Calculated properties

Li3Ca2NpS6 (space group C2/m) | r2SCAN shifted to the HSE06 gap | n_∞: 2.32 | ε_∞: 5.37 | refractive index at 589 nm: 2.52 | Δn (long-wavelength limit): 0.038 | birefringence at 589 nm: 0.074 | E_onset (direct absorption, α = 1/μm): 2.43 eV
Rb3LaPm2O6 (space group C2/m) | r2SCAN shifted to the HSE06 gap | n_∞: 1.85 | ε_∞: 3.43 | refractive index at 589 nm: 1.88 | Δn (long-wavelength limit): 0.080 | birefringence at 589 nm: 0.087 | Abbe coefficient: 36
Y₂Cu₂O₅ (space group Pna2₁, no. 33) | r2SCAN shifted to the HSE06 gap | n_∞: 1.96 | ε_∞: 3.85 | refractive index at 589 nm: 2.01 | Δn (long-wavelength limit): 0.089 | birefringence at 589 nm: 0.108 | Abbe coefficient: 26
CsPH₂ (space group Imm2, no. 44) | r2SCAN+rVV10 shifted to the HSE06 gap | n_∞: 1.76 | ε_∞: 3.11 | refractive index at 589 nm: 1.83 | Δn (long-wavelength limit): 0.088 | birefringence at 589 nm: 0.130 | Abbe coefficient: 14
Cu2TeCl6 (space group R-3) | r2SCAN+rVV10 shifted to the HSE06 gap | n_∞: 2.36 | ε_∞: 5.57 | refractive index at 589 nm: 2.65 | Δn (long-wavelength limit): 0.257 | birefringence at 589 nm: 0.399 | Abbe coefficient: 4.2
Ba₂AgPuO₆ (space group I4/m, no. 87) | r2SCAN shifted to the HSE06 gap | n_∞: 2.44 | ε_∞: 5.94 | refractive index at 589 nm: 2.79 | Δn (long-wavelength limit): 0.006 | birefringence at 589 nm: 0.143 | E_onset (direct absorption, α = 1/μm): 2.22 eV
RbBrF2 (space group P63/mmc) | r2SCAN shifted to the HSE06 gap | n_∞: 1.51 | ε_∞: 2.28 | refractive index at 589 nm: 1.53 | Δn (long-wavelength limit): 0.307 | birefringence at 589 nm: 0.331 | Abbe coefficient: 41
Na3MnF6 (space group P21/c) | r2SCAN+U shifted to the HSE06 gap | n_∞: 1.42 | ε_∞: 2.02 | refractive index at 589 nm: 1.43 | Δn (long-wavelength limit): 0.064 | birefringence at 589 nm: 0.069 | Abbe coefficient: 60
NaSn₂F₅ (space group P4₂/nbc, no. 133) | r2SCAN shifted to the HSE06 gap | n_∞: 1.70 | ε_∞: 2.90 | refractive index at 589 nm: 1.75 | Δn (long-wavelength limit): 0.043 | birefringence at 589 nm: 0.055 | Abbe coefficient: 23
RbNaCdCl₄ (space group P2₁/m, no. 11) | r2SCAN+rVV10 shifted to the HSE06 gap | n_∞: 1.64 | ε_∞: 2.69 | refractive index at 589 nm: 1.66 | Δn (long-wavelength limit): 0.029 | birefringence at 589 nm: 0.031 | Abbe coefficient: 41
CrSeBr (chromium selenide bromide) (space group Pmmn, no. 59) | r2SCAN+rVV10 shifted to the HSE06 gap | n_∞: 3.03 | ε_∞: 9.20 | refractive index at 589 nm: 2.54 | Δn (long-wavelength limit): 1.165 | birefringence at 589 nm: 1.341 | E_onset (direct absorption, α = 1/μm): 1.07 eV
GdDyO2(OH)2 (space group Pm) | r2SCAN shifted to the HSE06 gap | n_∞: 1.86 | ε_∞: 3.45 | refractive index at 589 nm: 1.88 | Δn (long-wavelength limit): 0.050 | birefringence at 589 nm: 0.052 | Abbe coefficient: 49
NaIn2VF6 (space group R-3m) | r2SCAN+U shifted to the HSE06 gap | n_∞: 1.78 | ε_∞: 3.15 | refractive index at 589 nm: 1.82 | Δn (long-wavelength limit): 0.012 | birefringence at 589 nm: 0.012 | Abbe coefficient: 27
Eu₂TeI₂ (space group R-3m, no. 166) | r2SCAN+rVV10 shifted to the HSE06 gap | n_∞: 2.20 | ε_∞: 4.86 | refractive index at 589 nm: 2.65 | Δn (long-wavelength limit): 0.124 | birefringence at 589 nm: 0.458 | E_onset (direct absorption, α = 1/μm): 2.24 eV
AgBiF₄ (space group I4₁md, no. 109) | r2SCAN shifted to the HSE06 gap | n_∞: 1.66 | ε_∞: 2.76 | refractive index at 589 nm: 1.69 | Δn (long-wavelength limit): 0.025 | birefringence at 589 nm: 0.025 | Abbe coefficient: 35
ZnTe (space group P42/mnm) | r2SCAN shifted to the HSE06 gap + spin-orbit coupling | n_∞: 2.66 | ε_∞: 7.08 | refractive index at 589 nm: 2.96 | Δn (long-wavelength limit): 0.006 | birefringence at 589 nm: 0.036 | E_onset (direct absorption, α = 1/μm): 2.22 eV [observed: ZnTe (cubic, F-43m): electronic permittivity = 7.3 (300 K); ZnTe (zincblende, F-43m): refractive index = 2.72 (at 2870 nm)]
SiO₂ (silicon dioxide) (space group Pm-3m, no. 221) | r2SCAN shifted to the HSE06 gap | n_∞: 1.31 | ε_∞: 1.71 | refractive index at 589 nm: 1.31 | Abbe coefficient: 85 | E_onset (direct absorption, α = 1/μm): 9.16 eV | calculated E_onset − E_g: 1.79 eV [observed: SiO2 (amorphous): electronic permittivity = 2.13; SiO2 (quartz, P3121): refractive index = 1.553 (at 589.3 nm, 293 K)]
Cu₂GeS₃ (copper germanium sulfide) (space group Fdd2, no. 43) | r2SCAN shifted to the HSE06 gap | n_∞: 3.08 | ε_∞: 9.47 | refractive index at 589 nm: 3.50 | Δn (long-wavelength limit): 0.007 | birefringence at 589 nm: 0.313 | E_onset (direct absorption, α = 1/μm): 1.13 eV
Rb₃Ce₂AcS₆ (space group C2/m, no. 12) | r2SCAN+rVV10 shifted to the HSE06 gap | n_∞: 1.97 | ε_∞: 3.87 | refractive index at 589 nm: 2.02 | Δn (long-wavelength limit): 0.083 | birefringence at 589 nm: 0.095 | Abbe coefficient: 26
CaSn₃Te₄ (space group Cmmm, no. 65) | r2SCAN+rVV10 shifted to the HSE06 gap | n_∞: 4.92 | ε_∞: 24.2 | refractive index at 589 nm: 4.61 | Δn (long-wavelength limit): 0.253 | birefringence at 589 nm: 0.687 | E_onset (direct absorption, α = 1/μm): 0.57 eV
Ba₄BiAsO (space group I4mm, no. 107) | r2SCAN shifted to the HSE06 gap + spin-orbit coupling | n_∞: 2.90 | ε_∞: 8.44 | refractive index at 589 nm: 3.44 | Δn (long-wavelength limit): 0.081 | birefringence at 589 nm: 0.228 | E_onset (direct absorption, α = 1/μm): 0.85 eV
C5H5NCl2 (space group P21/m) | r2SCAN+rVV10 shifted to the HSE06 gap | n_∞: 1.80 | ε_∞: 3.24 | refractive index at 589 nm: 1.85 | Δn (long-wavelength limit): 0.436 | birefringence at 589 nm: 0.481 | Abbe coefficient: 22
CeGdH2Cl4 (space group P-6m2) | r2SCAN+rVV10 shifted to the HSE06 gap | n_∞: 1.81 | ε_∞: 3.28 | refractive index at 589 nm: 1.83 | Δn (long-wavelength limit): 0.108 | birefringence at 589 nm: 0.117 | Abbe coefficient: 51
RbCaSbBr₆ (space group P312, no. 149) | r2SCAN+rVV10 shifted to the HSE06 gap | n_∞: 1.94 | ε_∞: 3.78 | refractive index at 589 nm: 2.04 | Δn (long-wavelength limit): 0.017 | birefringence at 589 nm: 0.025 | Abbe coefficient: 13
Rb2LiNpCl6 (space group Fm-3m) | r2SCAN+rVV10 shifted to the HSE06 gap | n_∞: 1.67 | ε_∞: 2.79 | refractive index at 589 nm: 1.69 | Abbe coefficient: 42 | E_onset (direct absorption, α = 1/μm): 4.70 eV | calculated E_onset − E_g: 1.00 eV
Cs₂IrCl₄F₂ (space group C2/m, no. 12) | r2SCAN+rVV10 shifted to the HSE06 gap | n_∞: 1.84 | ε_∞: 3.37 | refractive index at 589 nm: 1.77 | Δn (long-wavelength limit): 0.157 | birefringence at 589 nm: 0.237 | E_onset (direct absorption, α = 1/μm): 1.76 eV
Na₂Al₂SnO₆ (space group P-31m, no. 162) | r2SCAN shifted to the HSE06 gap | n_∞: 1.68 | ε_∞: 2.82 | refractive index at 589 nm: 1.70 | Δn (long-wavelength limit): 0.061 | birefringence at 589 nm: 0.065 | Abbe coefficient: 54
C₂H₆N₂S (space group P-1, no. 2) | r2SCAN+rVV10 shifted to the HSE06 gap | n_∞: 1.76 | ε_∞: 3.10 | refractive index at 589 nm: 1.80 | Δn (long-wavelength limit): 0.163 | birefringence at 589 nm: 0.180 | Abbe coefficient: 29
Rb2AmTe3O12 (space group R-3m) | r2SCAN shifted to the HSE06 gap | n_∞: 1.83 | ε_∞: 3.35 | refractive index at 589 nm: 1.87 | Δn (long-wavelength limit): 0.083 | birefringence at 589 nm: 0.106 | Abbe coefficient: 24
TlAgTeBr₆ (space group P312, no. 149) | r2SCAN shifted to the HSE06 gap + spin-orbit coupling | n_∞: 2.35 | ε_∞: 5.51 | refractive index at 589 nm: 2.68 | Δn (long-wavelength limit): 0.020 | birefringence at 589 nm: 0.066 | E_onset (direct absorption, α = 1/μm): 2.29 eV
SrTa₄O₁₁ (space group P6₃22, no. 182) | r2SCAN shifted to the HSE06 gap | n_∞: 2.09 | ε_∞: 4.37 | refractive index at 589 nm: 2.14 | Δn (long-wavelength limit): 0.066 | birefringence at 589 nm: 0.073 | Abbe coefficient: 29
T-lanthanum cuprate (space group I4/mmm, no. 139) | r2SCAN shifted to the HSE06 gap | n_∞: 2.23 | ε_∞: 4.97 | refractive index at 589 nm: 2.34 | Δn (long-wavelength limit): 0.206 | birefringence at 589 nm: 0.315 | Abbe coefficient: 12 [observed: La2CuO4 (Cmce): electronic permittivity = 5]